| Formula | System | Method | Remark | Result |
|---|---|---|---|---|
| shorted capacitor of polar (Pca21) Hf0.5Zr0.5O2 (001) on Ti-ended TiN(111) and under W(110) | 8 cation planes thick, ordered alloy, rock-salt TiN and bcc W strained to fit the film, abrupt single-domain model, polarization counted from cubic fluorite, at the top electrode | TASK on r2SCAN+rVV10 geometries | the same calculation in r2SCAN+rVV10 missed its lab check; includes any change in the interface's bonding | change in the electron barrier on polarization switching (pointing away from the electrode minus toward it) -0.70 eV |
| shorted parallel-plate capacitor made of (0001)-oriented WZ ZnO and (111)-oriented, titanium-terminated TiN electrodes | 8 cation planes thick, rock-salt TiN strained to fit the film, single domain | LDA on r2SCAN+rVV10 geometries | the same calculation in r2SCAN+rVV10 missed its lab check; an interface reacted; sensitive to the k-mesh; carriers spilled into the film in r2SCAN+rVV10, so barriers and fields reflect a pinned band edge, not the interface; includes any change in the interface's bonding | change in the electron barrier on polarization switching (pointing away from the electrode minus toward it) -0.43 eV |
| short-circuited W(110)/Hf$_{0.5}$Zr$_{0.5}$O$_{2}$(001)/W(110) capacitor with a polar Pca2_1 film | 8 cation planes thick, ordered alloy, bcc W strained to fit the film, abrupt single-domain model, polarization counted from cubic fluorite, with V in place of all the outermost cations and 1/2 O added for each outermost cation at its top interface, at the bottom electrode | spin-polarized r2SCAN+rVV10 on geometries relaxed without spin | the same calculation in r2SCAN+rVV10 missed its lab check; sensitive to spin; includes any change in the interface's bonding | change in the electron barrier on polarization switching (pointing away from the electrode minus toward it) -0.41 eV |
| polar Pca2_1 Hf$_{0.5}$Zr$_{0.5}$O$_{2}$(001) slab between the Ti faces of two TiN(111) electrodes shorted together | 8 cation planes thick, ordered alloy, rock-salt TiN strained to fit the film, abrupt single-domain model, polarization counted from cubic fluorite, with Sc in place of all the outermost cations and 1/2 O removed for each outermost cation at its top interface, at the top electrode | r2SCAN+rVV10 | this method missed its lab check; electrons in the film probably pin an interface's barrier; includes any change in the interface's bonding | change in the electron barrier on polarization switching (pointing away from the electrode minus toward it) 1.62 eV |
| short-circuited metal-insulator-metal stack (metal: Mo(110), insulator: wurtzite Al$_{0.67}$Sc$_{0.33}$N(0001)) | 8 cation planes thick, ordered alloy with zigzag chains of the rarer cation, bcc Mo strained to fit the film, abrupt single-domain model, with Nb in place of the metal of the electrode's first plane at its top interface, at the top electrode | r2SCAN+rVV10 | this method missed its lab check; includes any change in the interface's bonding | change in the electron barrier on polarization switching (pointing away from the electrode minus toward it) -0.69 eV; effective screening length -0.027 Å |
| polar Pca2_1 HfO$_{2}$(001) slab between the Hf faces of two HfN(111) electrodes shorted together | 8 cation planes thick, rock-salt HfN strained to fit the film, abrupt single-domain model, polarization counted from cubic fluorite | r2SCAN+rVV10 | this method missed its lab check; the electrode is strained by up to 5.8%; includes any change in the interface's bonding | change in the electron barrier on polarization switching (pointing away from the electrode minus toward it) -0.73 eV; effective screening length -0.052 Å |
| a shorted capacitor of polar (Pca21) Hf0.5Zr0.5O2 (001) between Mo(110) electrodes | 8 cation planes thick, ordered alloy, bcc Mo strained to fit the film, abrupt single-domain model, polarization counted from cubic fluorite, with Pt in place of the metal of the electrode's first plane at its top interface, at the bottom electrode | TASK on r2SCAN+rVV10 geometries | the same calculation in r2SCAN+rVV10 missed its lab check; an electrode reconstructed; includes any change in the interface's bonding | change in the electron barrier on polarization switching (pointing away from the electrode minus toward it) 0.40 eV |
| tetragonal PbZr$_{0.5}$Ti$_{0.5}$O$_{3}$(001) thin film (space group P4mm) with aluminum (001) top and bottom electrodes shorted together | 16 cation planes thick, ending in (Zr,Ti)O2 below and PbO above, ordered alloy, fcc Al strained to fit the film, abrupt single-domain model, at the bottom electrode | RPBE on r2SCAN+rVV10 geometries | the same calculation in r2SCAN+rVV10 missed its lab check; an electrode reconstructed; carriers spilled into the film in r2SCAN+rVV10, so barriers and fields reflect a pinned band edge, not the interface; includes any change in the interface's bonding | change in the electron barrier on polarization switching (pointing away from the electrode minus toward it) -0.70 eV |
| shorted capacitor of polar (Pca21) Hf0.5Zr0.5O2 (001) on Ti-ended TiN(111) and under Pd(111) | 8 cation planes thick, ordered alloy, rock-salt TiN and fcc Pd strained to fit the film, abrupt single-domain model, polarization counted from cubic fluorite, at the bottom electrode | TASK on r2SCAN+rVV10 geometries | the same calculation in r2SCAN+rVV10 missed its lab check; the top electrode is strained by up to 5.4%; includes any change in the interface's bonding | change in the electron barrier on polarization switching (pointing away from the electrode minus toward it) 0.92 eV |